| Crystal | Symmetry | Case | Method | Remark | Result |
|---|---|---|---|---|---|
| Si | Fd$\bar{3}$m | As interstitial at the Lomer dislocation, Burgers vector 1/2⟨110⟩, line along ⟨110⟩, glide plane (001), core structure: 5/7 ring, one defect per 15.4 Å of line | r2SCAN | not checked against measurements; the crystal between the cell's cores is strongly sheared | Fermi level above the bulk VBM at which the defect in the bulk changes between charge states +3 and 0 0.16 eV; Fermi level above the bulk VBM at which the defect in the bulk changes between charge states 0 and -1 0.51 eV |
| AlN | P6$_{3}$mc | nickel on the aluminum sublattice at a threading mixed dislocation with b = 1/3⟨11-23⟩, Burgers vector 1/3⟨11-23⟩, line along [0001], glide plane (1-100), lowest core structure found, one defect per 10.0 Å of line | HSE06 on r2SCAN geometries | not checked against measurements | Fermi level above the bulk VBM at which the defect in the bulk changes between charge states -1 and -2 4.77 eV |
| SiC | P6$_{3}$mc | Si-site As at an a-type TED, 4H polytype, Burgers vector 1/3⟨11-20⟩, line along [0001], glide plane (1-100), lowest core structure found, one defect per 10.1 Å of line | r2SCAN | not checked against measurements | charge transition level ε(+1/0) at the dislocation core, relative to the bulk VBM 0.82 eV; charge transition level ε(0/-1) at the dislocation core, relative to the bulk VBM 1.17 eV |